Simulation summary

r²SCAN gives BaMgSi [P4/nmm] (r2SCAN-relaxed structure) (remark: its Fermi surface is small, so slight doping could change this greatly) a ballistic conductance per unit area across the (001) plane of 0.0346 ×10¹⁵ S/m², a ballistic conductance per unit area across the (100) plane of 0.0571 ×10¹⁵ S/m², a ballistic conductance per unit area across the (110) plane of 0.0544 ×10¹⁵ S/m², a ballistic conductance per unit area across the (101) plane of 0.0515 ×10¹⁵ S/m² and a ballistic conductance per unit area across the (111) plane of 0.0525 ×10¹⁵ S/m². HSE06 ΔSCF on r²SCAN+rVV10 geometries predicts that an O atom (bonded to C and Hf, and to Hf of the surface; accepting an H bond from O; one of 3 alike) of intact adsorbed Hf(OMe)4 on amorphous HfO2 with 6.7 OH per nm² (coverage 0.84 per nm²) (remark: its lab check passed, but had no case like this; one small patch, and a learned potential made the glass) has a binding energy Eb of the oxygen 1s level with respect to the vacuum level of the surface without adsorbates (calibrated to one measured line) of 535.81 eV and a ΔBE(O 1s) vs. the substrate peak of 1.46 eV. r²SCAN + T-matrix and Boltzmann transport predicts that Ge-site Cr (Cr_Ge) in zinc-blende Ge0.5Si0.5 [F-43m] (ordered structure, neutral charge state, 2 unpaired electrons) (remark: this method missed its lab check; leaves out scattering by the defect's spin or reorientation; the real, disordered material conducts heat much less well) has a lattice contribution to the thermal conductivity at 300 K with 1 × 10¹⁷ defects per cm³ of 127 W/m·K, a lattice thermal conductivity (LTC) with 1 × 10^18 defects/cm^3 at T = 300 K of 125 W/m·K, a κL at 300 K with 1 × 10¹⁹ defects/cm³ of 106 W/m·K, a lattice thermal conductivity at 300 K for a defect concentration of 1 × 10²⁰ cm⁻³ of 55.8 W/m·K and a κph (T = 300 K, n_def = 1 × 10²¹ cm⁻³) of 20.1 W/m·K. RPBE on rescaled rev-vdW-DF2 geometries gives N migration at Cu(100) (toward the bulk) (N coverage 1.7 × 10¹⁴ cm⁻², on-surface → subsurface (to 2.15 Å depth), lowest-energy site for each) an overall classical barrier height (ZPE excluded) of 1.81 eV. LAK ΔSCF on r²SCAN geometries gives an O atom (neighbours Ga at 1.84 Å (which has 4 O), Zn at 1.94 Å (4 O), In at 2.06 Å (5 O); 2.64 Å from the defect) at an O vacancy holding one H (charge +1; as H on metal; the missing O was bonded to 1 In and 3 Zn; nearest metals Zn at 1.9 Å, Zn at 1.9 Å, Zn at 2.3 Å, In at 2.4 Å and Ga at 3.6 Å) in InGaZnO4 (amorphous, quench rate = 270 K/ps) (remark: not checked against measurements; a learned potential made the glass; without the cell's charged background, about 0.2 eV higher per unit of positive charge) an O 1s core-level binding energy shift relative to the O average in the defect-free film of 0.60 eV. ωB97M(2)//PBE0-D3(BJ) predicts that the gas-phase reaction MnCp(CO)2(thf) → MnCp(CO)(thf) + CO (thf: tetrahydrofuran) (remark: this method missed its lab check; far from the other functionals; a ground state's spin is unsure) has a ΔH_diss(298 K) of the bond of 346.5 kJ/mol. optB88-vdW//rev-vdW-DF2 predicts that the reaction of adsorbed SiCl with adsorbed H to give adsorbed HCl and adsorbed Si on the Si-terminated (110) surface of Mo3Si (remark: the same calculation in rev-vdW-DF2 missed its lab check; only an estimate, as no saddle converged) has an activation energy relative to the separately adsorbed reactants of 1.14 eV. transition-state theory on rev-vdW-DF2//r²SCAN+rVV10 gives the reaction C6H18NSi2* + H2O → SiMe3(NHSiMe3) + OH* at a full inhibitor layer of hexamethyldisilazane (bound by SiMe3(NHSiMe3) → Si2C6H18N* + ½ H2; 1.9 per nm²) on clean Ru(0001) (1.57 nm² supercell, gas pressure 10 Pa) (remark: r2SCAN+rVV10 missed its lab check on layers' densities and losses; the loss may only thin the layer) a log10 of the net turnover frequency in s⁻¹ at 150 °C, neglecting competing reactions of -2.8, a log10 of the net turnover frequency in s⁻¹ at 250 °C, neglecting competing reactions of -2.1, a log10 of the net turnover frequency in s⁻¹ at 350 °C, neglecting competing reactions of -1.5 and a log10 of the net turnover frequency in s⁻¹ at 450 °C, neglecting competing reactions of -1.1. transition-state theory on rev-vdW-DF2//r²SCAN+rVV10 predicts that the reaction O-H* + HfI4 → O-HfI3* + HI on methylated a-SiO2 slab modeling SiOCH, bearing 2.8 Si-CH3 groups and 1.4 OH groups per nm² (1.45 nm² supercell, gas pressure 10 Pa) (remark: this method missed its lab check on sticking probabilities; one patch of a glass that a learned potential made; the slab may have a lower form) has an Arrhenius activation energy of the reaction from the adsorbed state at 250 °C of 0.29 eV, a log10(k/s⁻¹) from the adsorbed state at 250 °C of 9.8, a log10 of the reverse rate constant in s⁻¹ at 250 °C of 7.7 and a decadic logarithm of the reaction probability per incident molecule at 250 °C of -1.9. ωB97M-V//ωB97X-D3(BJ) gives the gas-phase ion-pair formation e⁻ + MoCp(allyl)(CO)2 → Mo(allyl)(CO)2⁺ + Cp⁻ + e⁻ (remark: not checked against measurements) a 0 K thermochemical limit for the reaction of 9.68 eV. r²SCAN predicts that Ga-site Li (Li_Ga) in β-gallium sesquioxide [C2/m] (ground-state configuration in each charge state) (remark: its two charges lie on unlike sites or axes; not checked against measurements) has a charge-state transition level (-/2-) referenced to the VBM of 0.83 eV, a pressure coefficient of ε(-1/-2) − EV of 14 meV/GPa and a shift per unit pressure of the (-1/-2) trap depth measured from the conduction band edge, EC − ET of 31 meV/GPa. r²SCAN gives ordered Ga-for-Si substitution (1 per 16 Si sites) in elemental silicon [Fd-3m] (charge-neutral Si15Ga cell with F-43m symmetry, sheared on the (111) plane in the [11-2] direction, remaining stresses relaxed to zero) a true shear stress at a shear strain of 1.4% of 0.57 GPa, a true shear stress at a shear strain of 3.5% of 1.42 GPa, a true shear stress at a shear strain of 7% of 2.90 GPa, a true shear stress at a shear strain of 10.5% of 4.34 GPa, a true shear stress at a shear strain of 14% of 5.66 GPa and a true shear stress at a shear strain of 17.5% of 6.74 GPa. PBE0-D3(BJ)//ωB97X-D3(BJ) gives gaseous As(OEt)2 (name: diethoxoarsenic) (remark: not checked against measurements) an IE_v of 7.66 eV, an adiabatic ionisation potential (AIP) of 6.78 eV, an E(neutral) − E(anion) with both at the neutral equilibrium geometry of 0.56 eV, an EA_adiab of 0.91 eV and a vertical detachment energy of the anion of 1.14 eV. r²SCAN-D4//ωB97X-D3(BJ) gives the gas-phase dissociative ionization e⁻ + W(CO)5(NCMe) → W(CO)5 + MeCN⁺ + 2 e⁻ (NCMe: acetonitrile) (remark: not checked against measurements) a 0 K thermochemical limit for the reaction of 13.26 eV. r²SCAN on PBEsol geometries gives antisite mixing between the sublattices of titanium disilicide [Cmcm] (chemical long-range order 0.50 on a scale from 0 for random to 1 for ordered) (remark: the lattice partly rebuilt itself on relaxing; a cell changed shape, which a film might not allow) a Fermi-level DOS per atom of 0.46 states/(eV atom) and an energy per atom relative to the perfect crystal of 0.323 eV per atom. HSE06 on r²SCAN+rVV10 geometries predicts that 2H-WSe2 (P63/mmc) with Ta on 12.5% of the W sites (2.0×10²¹ cm⁻³) (bulk layered crystal, periodic array of neutral dopants, at the undoped r2SCAN+rVV10 lattice, no spin-orbit coupling) (remark: this method missed its lab check) has a computed ΔEg on doping (host-like band edges) of -0.170 eV. transition-state theory on r²SCAN+rVV10 gives the reaction Mo(PhEt)2 → Mo(PhEt)* + PhEt (Mo(PhEt)2 = bis(ethylbenzene)molybdenum) on amorphous Al2O3 with 7.2×10¹⁴ OH/cm² (2.22 nm² supercell, gas pressure 10 Pa) (remark: this method missed its lab check on sticking probabilities; a lower path may exist; one patch of a glass that a learned potential made; other bonds change too; the saddle may be that of another motion; the slab has a lower form; with estimated vibrations) a log10(A / s⁻¹) for the reaction from the adsorbed state at 250 °C of 12.0 and a log10(k/s⁻¹) from the adsorbed state at 250 °C of -8.7. optB88-vdW//rev-vdW-DF2 predicts that the reaction MoCp(CO)2(NO)* + O* → Mo(CO)2(NO)* + cyclo[CH(O)CHCHCHCH]* on Mo(111) (remark: this method puts whole depositions too far uphill) has a reaction energy at infinite separation of the adsorbed species of 1.26 eV. ωB97M-V with measured sublimation enthalpies and rev-vdW-DF2's formation energy of the solid gives the reaction W((CH3)3CN)2(N(CH3)2)2(g) + 2/3 Si3H8(g) → WSi2(s) + 2 CH3C(CH2)CH3(g) + 2 CH3NCH2(g) + 5/3 H2(g) + 2 NH3(g) (remark: this method missed its lab check) a reaction enthalpy ΔH at T = 298 K of 0.18 eV. PBEsol predicts that La2B3Br [P-6m2] (r2SCAN-relaxed structure) has a ρλ along the a axis at constant λ of 37.5 ×10⁻¹⁶ Ω m², a ρλ along the c axis at constant λ of 37.6 ×10⁻¹⁶ Ω m² and a resistivity scaling figure of merit ρλ (constant-λ approximation, from orientation-averaged σ) of 37.5 ×10⁻¹⁶ Ω m². LAK predicts that V2CAs [P63/mmc] (r2SCAN-relaxed structure) has an average Fermi velocity of 4.02 ×10⁵ m/s. LAK on r²SCAN geometries gives an In atom (bonded to 5 O; 2.00 Å from the defect) at an O vacancy (charge +2; the missing O was bonded to 1 In and 3 Zn; nearest metals In at 2.0 Å, Zn at 2.4 Å, Zn at 2.4 Å, Zn at 2.5 Å and Zn at 3.1 Å) in amorphous In-Ga-Zn oxide (In:Ga:Zn = 1:1:4) (remark: such values missed their lab check, which had only other elements; a learned potential made the glass) a C_Q (e²qQ/h) of ¹¹⁵In of 104 MHz. r²SCAN+rVV10 gives the etch step *PtO + *O → PtO2(g) (the Pt is an adatom, and takes O from the terrace) on Pt(111) with 3.7 O per nm² on its terrace (1.07 nm² cell) (remark: not checked against measurements; its electronic state is in doubt; the path was followed in a higher electronic state) an Ea of 0.80 eV, an activation energy of the reverse reaction, measured from the adsorbed products of 1.03 eV and an effective barrier including desorption, defined as the largest rise from any state to a later state of 2.59 eV. transition-state theory on r²SCAN+rVV10 gives MoO2Cl2 adsorbed on a full inhibitor layer of ethanol (bound by EtOH + OH* → C2H5O* + H2O; 4.7 per nm²) on amorphous Ta2O5 with 4.7×10¹⁴ OH/cm² (in-plane cell area 1.27 nm²) (remark: not checked against measurements; one patch of a glass that a learned potential made; the slab has a lower form; with estimated vibrations) an Arrhenius activation energy for molecular desorption (400 °C) of 0.87 eV, a log10 of the pre-exponential factor for molecular desorption in s⁻¹ at 400 °C of 18.8, a decadic logarithm of the molecular desorption rate constant in s⁻¹ at 250 °C of 10.4 and a decadic logarithm of the molecular desorption rate constant in s⁻¹ at 400 °C of 12.3. rev-vdW-DF2 predicts that an adlayer of acac on Al-terminated θ-CuAl2(001) (1.46 nm² cell, acac: acetylacetonate) (remark: not checked against measurements) has an adsorbate formation energy, averaged over all adsorbates at 0.7/nm², with respect to CH4(g), H2O(g) and H2(g) of 2.55 eV. RPBE predicts that Cu at the Σ5 (210)[001] symmetric tilt grain boundary in fcc Ir (one solute atom per 0.83 nm²) (remark: only its sign in r2SCAN was checked against measurements; the fracture surfaces are metastable) has a ΔW_sep per solute atom (Rice-Wang), solute at the most stable site of either fracture surface, negative for embrittlement of -1.10 eV. ωB97X-D3(BJ) predicts that gaseous RhCl(PF3)2 (name: chlorobis(trifluorophosphine)rhodium) has a Rh–Cl separation of 2.257 Å, a center-to-ligand d_min(Rh–P) of 2.080 Å, a maximum centre-to-ligand Rh–P distance of 2.143 Å, a smallest chlorine–rhodium–phosphorus angle of 92 degrees, a max. bond angle Cl-Rh-P of 175 degrees and an angle P-Rh-P of 92 degrees. PBEsol gives wurtzite AlN with Er on 16.7% of the cation sites (stress-free, one quasi-random Al40Er8N48 cell, single domain) (remark: not checked against measurements) a piezoelectric stress coefficient e33 of 1.89 C/m², a piezoelectric stress coefficient e31 of -0.74 C/m², a piezoelectric stress coefficient e15 of -0.37 C/m² and an e31,f of -1.58 C/m². PBE0-D3(BJ)/SMD//B3LYP-D4 predicts that the aqueous cleavage of the Si-Si bond of Si(OH)3-SiH3 (a cluster model of silicon) by HF2⁻ (no further explicit waters, etchant at 1 mol/L, associative path) (remark: this method missed its lab check; the change with temperature is unreliable; B3LYP-D4 and ωB97M-V disagree, so the saddle may be misplaced; with so few waters the separated reactants lie too high, so the etchant seems too reactive) has a decadic logarithm of the Eyring–Polanyi rate per bond in s⁻¹ at 80 °C with etchant at 1 mol dm⁻³ of 5.4. CCSD(T)//ωB97X-D3(BJ) gives the gas-phase ion-pair formation e⁻ + Hf(O)H → HfO⁺ + H⁻ + e⁻ (remark: not checked against measurements) a 0 K thermochemical limit for the reaction of 9.23 eV. transition-state theory with Eckart tunneling on PBE0-D3(BJ)//ωB97X-D3(BJ) predicts that the gas-phase reaction SiH3N(CH3)2 + HI → SiH3I + HN(CH3)2 (remark: the same calculation in ωB97M-V missed its lab check on rates; overstated, as the saddle lies below the reactants) has a log10 rate constant (cm3 molecule-1 s-1, 100 °C, high-P limit) of -10.2, a log10 rate constant (cm3 molecule-1 s-1, 200 °C, high-P limit) of -10.9, a log10 rate constant (cm3 molecule-1 s-1, 300 °C, high-P limit) of -11.4 and a log10 rate constant (cm3 molecule-1 s-1, 400 °C, high-P limit) of -11.8. r²SCAN+rVV10 predicts that a Si dangling bond (backed by two Si and one Ge, a model of the Pb1 centre) near the interface of SiO2/Si0.75Ge0.25(001) strained to Si (1.0 Å into the Si0.75Ge0.25 from interface 1, total charge 0, reaction: Si-H + H2O → Si-OH + H2) (remark: one path at one site in one model; not checked against measurements) has a forward reaction barrier of 2.05 eV.